{"compound": "Ca(ClO2)2", "space_group": "Ccce", "system": "at 600 K", "method": "r²SCAN+rVV10", "phonon thermal conductivity along the a axis [W m⁻¹ K⁻¹]": 3.0}
{"compound": "Lu4Hf3O12", "space_group": "P-1", "system": "at 600 K", "method": "r²SCAN", "phonon thermal conductivity along the a axis [W m⁻¹ K⁻¹]": 3.0, "κ_L along b [W m⁻¹ K⁻¹]": 3.4, "phonon thermal conductivity parallel to c [W m⁻¹ K⁻¹]": 2.7}
{"compound": "ZnP2", "space_group": "Pna21", "system": "at 600 K", "method": "r²SCAN", "phonon thermal conductivity along the a axis [W m⁻¹ K⁻¹]": 9.1, "κ_L along b [W m⁻¹ K⁻¹]": 9.2, "phonon thermal conductivity parallel to c [W m⁻¹ K⁻¹]": 9.7}
{"compound": "BaPtF", "space_group": "R-3m", "system": "at 600 K", "method": "r²SCAN", "phonon thermal conductivity (κ_ph) [W m⁻¹ K⁻¹]": 3.0, "isotopically pure κ_ph [W m⁻¹ K⁻¹]": 3.0, "phonon thermal conductivity for a grain size of 100 nm [W m⁻¹ K⁻¹]": 2.2, "lattice thermal diffusivity α_L [mm²/s]": 1.7, "isochoric heat capacity per unit volume [MJ/(m³ K)]": 1.77, "heat-capacity-weighted relative anharmonic linewidth (% of phonon frequency)": 5.9}
{"compound": "HfZrO4", "space_group": "Cmmm", "system": "at 300 K", "method": "r²SCAN", "phonon thermal conductivity (κ_ph) [W m⁻¹ K⁻¹]": 20, "isotopically pure κ_ph [W m⁻¹ K⁻¹]": 20, "phonon thermal conductivity for a grain size of 100 nm [W m⁻¹ K⁻¹]": 12, "lattice thermal diffusivity α_L [mm²/s]": 7.9, "isochoric heat capacity per unit volume [MJ/(m³ K)]": 2.52, "heat-capacity-weighted relative anharmonic linewidth (% of phonon frequency)": 1.7}
{"compound": "kesterite copper zinc germanium sulfide", "space_group": "I-4", "system": "at 600 K", "method": "r²SCAN", "phonon thermal conductivity along the a axis [W m⁻¹ K⁻¹]": 3.7, "κ_L along b [W m⁻¹ K⁻¹]": 3.7, "phonon thermal conductivity parallel to c [W m⁻¹ K⁻¹]": 3.6}
{"compound": "ZnMnGa4S8", "space_group": "P-4", "system": "at 600 K", "method": "r²SCAN", "phonon thermal conductivity along the a axis [W m⁻¹ K⁻¹]": 4.7, "κ_L along b [W m⁻¹ K⁻¹]": 4.7, "phonon thermal conductivity parallel to c [W m⁻¹ K⁻¹]": 6.4}
{"compound": "NaNbS2", "space_group": "P63/mmc", "system": "at 600 K", "method": "r²SCAN", "phonon thermal conductivity (κ_ph) [W m⁻¹ K⁻¹]": 6.4, "isotopically pure κ_ph [W m⁻¹ K⁻¹]": 6.4, "phonon thermal conductivity for a grain size of 100 nm [W m⁻¹ K⁻¹]": 4.9, "lattice thermal diffusivity α_L [mm²/s]": 2.9, "isochoric heat capacity per unit volume [MJ/(m³ K)]": 2.24, "heat-capacity-weighted relative anharmonic linewidth (% of phonon frequency)": 1.9}
{"compound": "Nd2HgO4", "space_group": "C2/m", "system": "at 300 K", "method": "r²SCAN", "phonon thermal conductivity (κ_ph) [W m⁻¹ K⁻¹]": 5.9, "isotopically pure κ_ph [W m⁻¹ K⁻¹]": 5.9, "phonon thermal conductivity for a grain size of 100 nm [W m⁻¹ K⁻¹]": 3.3, "lattice thermal diffusivity α_L [mm²/s]": 2.8, "isochoric heat capacity per unit volume [MJ/(m³ K)]": 2.08, "heat-capacity-weighted relative anharmonic linewidth (% of phonon frequency)": 2.2}
{"compound": "Ba4Hf3TiO12", "space_group": "Amm2", "system": "at 600 K", "method": "r²SCAN", "phonon thermal conductivity along the a axis [W m⁻¹ K⁻¹]": 2.6, "κ_L along b [W m⁻¹ K⁻¹]": 3.3, "phonon thermal conductivity parallel to c [W m⁻¹ K⁻¹]": 3.3}
{"compound": "Cu3AsSe2S2", "space_group": "C2", "system": "at 300 K", "method": "r²SCAN", "phonon thermal conductivity along the a axis [W m⁻¹ K⁻¹]": 3.6, "κ_L along b [W m⁻¹ K⁻¹]": 3.6, "phonon thermal conductivity parallel to c [W m⁻¹ K⁻¹]": 3.8}
{"compound": "Ho2Be2SiO7", "space_group": "P-421m", "system": "at 300 K", "method": "r²SCAN", "phonon thermal conductivity (κ_ph) [W m⁻¹ K⁻¹]": 7.3, "isotopically pure κ_ph [W m⁻¹ K⁻¹]": 7.4, "phonon thermal conductivity for a grain size of 100 nm [W m⁻¹ K⁻¹]": 4.0, "lattice thermal diffusivity α_L [mm²/s]": 2.8, "isochoric heat capacity per unit volume [MJ/(m³ K)]": 2.60, "heat-capacity-weighted relative anharmonic linewidth (% of phonon frequency)": 1.7}
{"compound": "PdTe2O5", "space_group": "C2/c", "system": "at 300 K", "method": "r²SCAN+rVV10", "phonon thermal conductivity (κ_ph) [W m⁻¹ K⁻¹]": 2.7, "isotopically pure κ_ph [W m⁻¹ K⁻¹]": 2.7, "phonon thermal conductivity for a grain size of 100 nm [W m⁻¹ K⁻¹]": 2.2, "lattice thermal diffusivity α_L [mm²/s]": 1.2, "isochoric heat capacity per unit volume [MJ/(m³ K)]": 2.25, "heat-capacity-weighted relative anharmonic linewidth (% of phonon frequency)": 2.5}
{"compound": "calcium sulfite", "space_group": "P21/c", "system": "at 600 K", "method": "r²SCAN", "phonon thermal conductivity (κ_ph) [W m⁻¹ K⁻¹]": 1.9, "isotopically pure κ_ph [W m⁻¹ K⁻¹]": 1.9, "phonon thermal conductivity for a grain size of 100 nm [W m⁻¹ K⁻¹]": 1.7, "lattice thermal diffusivity α_L [mm²/s]": 0.67, "isochoric heat capacity per unit volume [MJ/(m³ K)]": 2.83, "heat-capacity-weighted relative anharmonic linewidth (% of phonon frequency)": 4.9}
{"compound": "Nd2SnS5", "space_group": "Pbam", "system": "at 600 K", "method": "r²SCAN", "phonon thermal conductivity (κ_ph) [W m⁻¹ K⁻¹]": 1.4, "isotopically pure κ_ph [W m⁻¹ K⁻¹]": 1.5, "phonon thermal conductivity for a grain size of 100 nm [W m⁻¹ K⁻¹]": 1.3, "lattice thermal diffusivity α_L [mm²/s]": 0.79, "isochoric heat capacity per unit volume [MJ/(m³ K)]": 1.83, "heat-capacity-weighted relative anharmonic linewidth (% of phonon frequency)": 4.7}
{"compound": "MgGa2S4", "space_group": "R-3m", "system": "at 600 K", "method": "r²SCAN+rVV10", "phonon thermal conductivity along the a axis [W m⁻¹ K⁻¹]": 10, "κ_L along b [W m⁻¹ K⁻¹]": 10, "phonon thermal conductivity parallel to c [W m⁻¹ K⁻¹]": 1.5}
{"compound": "Mg3SeS2", "space_group": "Immm", "system": "at 300 K", "method": "r²SCAN", "phonon thermal conductivity along the a axis [W m⁻¹ K⁻¹]": 6.7, "κ_L along b [W m⁻¹ K⁻¹]": 6.3, "phonon thermal conductivity parallel to c [W m⁻¹ K⁻¹]": 5.5}
{"compound": "beta-vanadyl phosphate", "space_group": "Pnma", "system": "at 600 K", "method": "r²SCAN", "phonon thermal conductivity (κ_ph) [W m⁻¹ K⁻¹]": 2.9, "isotopically pure κ_ph [W m⁻¹ K⁻¹]": 2.9, "phonon thermal conductivity for a grain size of 100 nm [W m⁻¹ K⁻¹]": 2.6, "lattice thermal diffusivity α_L [mm²/s]": 0.97, "isochoric heat capacity per unit volume [MJ/(m³ K)]": 2.99, "heat-capacity-weighted relative anharmonic linewidth (% of phonon frequency)": 4.0}
{"compound": "Al4SiO8", "space_group": "C2/m", "system": "at 600 K", "method": "r²SCAN", "phonon thermal conductivity (κ_ph) [W m⁻¹ K⁻¹]": 12, "isotopically pure κ_ph [W m⁻¹ K⁻¹]": 12, "phonon thermal conductivity for a grain size of 100 nm [W m⁻¹ K⁻¹]": 9.5, "lattice thermal diffusivity α_L [mm²/s]": 3.2, "isochoric heat capacity per unit volume [MJ/(m³ K)]": 3.79, "heat-capacity-weighted relative anharmonic linewidth (% of phonon frequency)": 2.4}
{"compound": "Sr3YRhO6", "space_group": "R-3c", "system": "at 300 K", "method": "r²SCAN", "phonon thermal conductivity along the a axis [W m⁻¹ K⁻¹]": 4.7, "κ_L along b [W m⁻¹ K⁻¹]": 4.7, "phonon thermal conductivity parallel to c [W m⁻¹ K⁻¹]": 8.5}
{"compound": "CaMg5As4", "space_group": "P-3m1", "system": "at 600 K", "method": "r²SCAN", "phonon thermal conductivity along the a axis [W m⁻¹ K⁻¹]": 1.2, "κ_L along b [W m⁻¹ K⁻¹]": 1.2, "phonon thermal conductivity parallel to c [W m⁻¹ K⁻¹]": 1.1}
{"compound": "Ca5Sn2P6", "space_group": "Pbam", "system": "at 600 K", "method": "r²SCAN", "phonon thermal conductivity along the a axis [W m⁻¹ K⁻¹]": 1.0, "κ_L along b [W m⁻¹ K⁻¹]": 0.88, "phonon thermal conductivity parallel to c [W m⁻¹ K⁻¹]": 1.7}
{"compound": "TlSr2NbO6", "space_group": "P21/c", "system": "at 300 K", "method": "r²SCAN", "phonon thermal conductivity (κ_ph) [W m⁻¹ K⁻¹]": 2.7, "isotopically pure κ_ph [W m⁻¹ K⁻¹]": 2.7, "phonon thermal conductivity for a grain size of 100 nm [W m⁻¹ K⁻¹]": 2.1, "lattice thermal diffusivity α_L [mm²/s]": 1.1, "isochoric heat capacity per unit volume [MJ/(m³ K)]": 2.47, "heat-capacity-weighted relative anharmonic linewidth (% of phonon frequency)": 4.1}
{"compound": "FeSeS", "space_group": "Pmn21", "system": "at 600 K", "method": "r²SCAN", "phonon thermal conductivity (κ_ph) [W m⁻¹ K⁻¹]": 14, "isotopically pure κ_ph [W m⁻¹ K⁻¹]": 14, "phonon thermal conductivity for a grain size of 100 nm [W m⁻¹ K⁻¹]": 10, "lattice thermal diffusivity α_L [mm²/s]": 5.1, "isochoric heat capacity per unit volume [MJ/(m³ K)]": 2.67, "heat-capacity-weighted relative anharmonic linewidth (% of phonon frequency)": 0.59}
{"compound": "Na3Y2ScSe6", "space_group": "C2/m", "system": "at 300 K", "method": "r²SCAN+rVV10", "phonon thermal conductivity (κ_ph) [W m⁻¹ K⁻¹]": 3.4, "isotopically pure κ_ph [W m⁻¹ K⁻¹]": 3.5, "phonon thermal conductivity for a grain size of 100 nm [W m⁻¹ K⁻¹]": 2.7, "lattice thermal diffusivity α_L [mm²/s]": 2.1, "isochoric heat capacity per unit volume [MJ/(m³ K)]": 1.63, "heat-capacity-weighted relative anharmonic linewidth (% of phonon frequency)": 1.6}
{"compound": "BaSrSi", "space_group": "Pnma", "system": "at 300 K", "method": "r²SCAN", "phonon thermal conductivity along the a axis [W m⁻¹ K⁻¹]": 1.1, "κ_L along b [W m⁻¹ K⁻¹]": 1.3, "phonon thermal conductivity parallel to c [W m⁻¹ K⁻¹]": 1.3}
{"compound": "GaGeSb", "space_group": "P-3m1", "system": "at 300 K", "method": "r²SCAN+rVV10", "remark": "metallic, and in good metals electrons carry most of the heat; the lattice part leaves out scattering by electrons, so may be too high", "phonon thermal conductivity along the a axis [W m⁻¹ K⁻¹]": 26, "κ_L along b [W m⁻¹ K⁻¹]": 26, "phonon thermal conductivity parallel to c [W m⁻¹ K⁻¹]": 22}
{"compound": "Sr2MgP2", "space_group": "Cmc21", "system": "at 300 K", "method": "r²SCAN+rVV10", "phonon thermal conductivity (κ_ph) [W m⁻¹ K⁻¹]": 3.6, "isotopically pure κ_ph [W m⁻¹ K⁻¹]": 3.7, "phonon thermal conductivity for a grain size of 100 nm [W m⁻¹ K⁻¹]": 2.3, "lattice thermal diffusivity α_L [mm²/s]": 2.5, "isochoric heat capacity per unit volume [MJ/(m³ K)]": 1.44, "heat-capacity-weighted relative anharmonic linewidth (% of phonon frequency)": 1.5}
{"compound": "bismuth tellurochloride", "space_group": "P63mc", "system": "at 300 K", "method": "r²SCAN+rVV10", "phonon thermal conductivity along the a axis [W m⁻¹ K⁻¹]": 3.3, "κ_L along b [W m⁻¹ K⁻¹]": 3.3, "phonon thermal conductivity parallel to c [W m⁻¹ K⁻¹]": 0.81}
{"compound": "Ti2Pt2InSb", "space_group": "I-42d", "system": "at 300 K", "method": "r²SCAN", "phonon thermal conductivity along the a axis [W m⁻¹ K⁻¹]": 14, "κ_L along b [W m⁻¹ K⁻¹]": 14, "phonon thermal conductivity parallel to c [W m⁻¹ K⁻¹]": 13}
{"compound": "calcium titanate", "space_group": "P21/c", "system": "at 600 K", "method": "r²SCAN", "phonon thermal conductivity (κ_ph) [W m⁻¹ K⁻¹]": 2.6, "isotopically pure κ_ph [W m⁻¹ K⁻¹]": 2.6, "phonon thermal conductivity for a grain size of 100 nm [W m⁻¹ K⁻¹]": 2.3, "lattice thermal diffusivity α_L [mm²/s]": 0.87, "isochoric heat capacity per unit volume [MJ/(m³ K)]": 2.97, "heat-capacity-weighted relative anharmonic linewidth (% of phonon frequency)": 5.8}
{"compound": "ScTiSbO6", "space_group": "P-31c", "system": "at 300 K", "method": "r²SCAN", "phonon thermal conductivity along the a axis [W m⁻¹ K⁻¹]": 7.8, "κ_L along b [W m⁻¹ K⁻¹]": 7.8, "phonon thermal conductivity parallel to c [W m⁻¹ K⁻¹]": 6.4}